Calculated properties

Q: What does MACE-MPA-0 (machine-learned potential) give for Nb2Ni (I4/mcm) ((100) in-plane biaxial strain of +0.8%)?
A: The lowest Γ-point phonon frequency excluding acoustic modes (imaginary reported as negative) is 105.6 1/cm.

Q: What does revM11 give for SiGe (Pmma) ((010) in-plane biaxial strain of +4.5%) (remark: doubtful: the step to a band edge, which was taken from another method's bands, may not hold here)?
A: The theoretical minimum direct energy gap is 4.615 eV.

Task: estimate the PBEsol result for Pb4SSe2Te (R3m) (2 GPa).
Answer: lowest Γ-point phonon frequency excluding acoustic modes (imaginary reported as negative) 41.45 1/cm

Q: What does PBEsol give for MgLaCuP2 (P3m1) (-0.8% biaxial strain in the (11-20) plane) (remark: doubtful)?
A: The static k value is 21.5.

Q: What does PBEsol give for Al5PBi2Sb2 (R3m) (+1.6% biaxial strain in the (0001) plane, other dimensions held)?
A: The energy difference ΔE with respect to the unstrained lattice is 5.568 meV atom⁻¹ and the direction-averaged in-plane stress σip (positive for tension) is 1.901 GPa.

Task: estimate the r2SCAN result for RuCoNiAl3 (P4mm) ((110) in-plane biaxial strain of +2%).
Answer: lowest Γ-point phonon frequency excluding acoustic modes (imaginary reported as negative) 129.2 1/cm

Q: What does optPBE-vdW give for CaNiZn4 (P-6m2)?
A: The electronic density of states near the Fermi level (within about 0.2 eV) is 0.512 states/eV per atom.

Task: estimate the LDA result for InSb2O4Br (P4/mmm).
Answer: lowest Γ-point phonon frequency excluding acoustic modes (imaginary reported as negative) 63.66 1/cm

Task: estimate the PBEsol result for SrAl2Te4 (I422).
Answer: formation energy -0.81 eV/atom

Task: estimate the PBEsol result for InGaAsSb (R3m) (remark: doubtful: two programs disagree under PBEsol; metallic, and in good metals electrons carry most of the heat; the lattice part leaves out scattering by electrons, so may be too high).
Answer: orientation-averaged phonon thermal conductivity at 300 K 8.015 W/m-K, basal-plane (⊥ c) lattice thermal conductivity at T = 300 K 8.229 W/m-K, phonon thermal conductivity along the c-axis at 300 K 7.585 W/m-K and directionally averaged lattice thermal conductivity at 300 K without isotope scattering 8.057 W/m-K

Q: What does LDA give for CrB-type vanadium monoboride (Cmcm) (uniaxially strained by -1.6% along [010])?
A: The electronic density of states near the Fermi level (within about 0.2 eV) is 0.301 states/eV per atom and the Fermi-surface average of vF is 3.928 10⁵ m/s.

Task: estimate the PET-OMat-S (machine-learned potential) result for V8Rh (I4/mmm) (uniaxially strained by -1.2% along [001]).
Answer: average volume per atom 13.4 Å³/atom

Task: estimate the optB88-vdW result for Nb3W4Mo (P4/mmm).
Answer: average volume per atom 16.7 Å³/atom

Q: What does SCAN give for AlBN2 (R3m) (at 20 GPa)?
A: The average volume per atom is 7.6 Å³/atom.

Q: What does PBEsol give for Zn4Hg2Se4TeS (Cm) (remark: without LO-TO splitting)?
A: The highest phonon wavenumber at q = 0 (without LO–TO splitting) is 266 1/cm.

Task: estimate the MEAM (force field) result for Mn2Fe2Ni (I4mm).
Answer: lowest Γ-point phonon frequency excluding acoustic modes (imaginary reported as negative) 93.74 1/cm

Q: What does PBEsol give for K2HgSnSe4 (I-42m) (at 4 GPa)?
A: The static k value is 11.8.

Q: What does r2SCAN give for MgZnPb2As4 (I-4) (uniaxially strained by +2.4% along [100])?
A: The theoretical bandgap is 0.00 eV.

Q: What does PBEsol give for GeSiO4 (Cmmm) (16 GPa)?
A: The lowest Γ-point phonon frequency excluding acoustic modes (imaginary reported as negative) is 155.9 1/cm, the orientation-averaged phonon thermal conductivity at 300 K is 72.04 W/m-K and the directionally averaged lattice thermal conductivity at 300 K without isotope scattering is 76.87 W/m-K.

Task: estimate the r2SCAN result for YZrB4 (Immm).
Answer: electronic density of states near the Fermi level (within about 0.2 eV) 0.198 states/eV per atom, intraband plasma frequency ωp (isotropic average) 4.978 eV and mean ρ0 × λ over crystal directions 14.70 10⁻¹⁶ Ω m²

Q: What does r2SCAN give for CsKCa2Sb2 (P4mm)?
A: The static k value is 11.8.

Q: What does PBEsol+D3(BJ) give for InAuI2 (C2/m)?
A: The GH is 7.01 GPa, the Young's modulus (Voigt–Reuss–Hill average) is 19.02 GPa, the isotropic Poisson ratio (VRH) is 0.358, the speed of sound (longitudinal, polycrystalline) is 2.148 km s⁻¹, the polycrystalline transverse sound velocity is 1.011 km s⁻¹ and the Debye temperature from elastic constants is 104.3 K.

Task: estimate the Hartree-Fock+SOC result for SrPb3S4 (R-3m) (uniaxially strained by +0.5% along [1-100]).
Answer: theoretical bandgap 5.98 eV

Task: estimate the PET-OMat-S (machine-learned potential) result for Ta4GeSi (I422).
Answer: GH 103.7 GPa, Young's modulus (Voigt–Reuss–Hill average) 266.7 GPa, elastic modulus C11 320.7 GPa, elastic modulus C12 172.4 GPa, elastic modulus C13 138.6 GPa and elastic modulus C33 334.9 GPa

Task: estimate the PBEsol result for Ba2MgIn3 (Cm) (0.5 GPa).
Answer: electronic density of states near the Fermi level (within about 0.2 eV) 0.578 states/eV per atom

Q: What does PET-MAD-S 1.6 (machine-learned potential) give for Ga2AlPSb2 (I-4m2)?
A: The GH is 33.73 GPa, the Young's modulus (Voigt–Reuss–Hill average) is 84.42 GPa, the elastic modulus C11 is 105.5 GPa, the elastic modulus C12 is 21.49 GPa, the elastic modulus C13 is 41.35 GPa and the elastic modulus C33 is 90.05 GPa.

Q: What does vdW-DF-C09 give for InGaB2Sb4 (Amm2) (remark: doubtful: it includes the strain energy of another functional's geometry)?
A: The formation energy is 0.34 eV/atom.

Task: estimate the PBEsol result for ZnInAlO4 (Imma).
Answer: formation energy -2.07 eV/atom

Task: estimate the HSE06 result for ScCo2Sn (Fm-3m) (+3% biaxial strain in the (001) plane) (remark: doubtful).
Answer: energy difference ΔE with respect to the unstrained lattice 14.16 meV atom⁻¹ and direction-averaged in-plane stress σip (positive for tension) 4.418 GPa

Q: What does HSE06 give for Ti4VC4 (I4/m) (remark: without LO-TO splitting)?
A: The highest phonon wavenumber at q = 0 (without LO–TO splitting) is 759 1/cm.

Q: What does optB88-vdW give for Sr2InNbO6 (Fm-3m)?
A: The formation energy is -2.92 eV/atom.

Task: estimate the PBEsol+DMFT result for PtNi4 (I4/m) (uniaxially strained by -1.5% along [110]).
Answer: max. long-lived d moment (PM state) 0.330 μ_B, instantaneous d-shell moment (maximum over sites) 1.051 μ_B and effective mass enhancement 2.060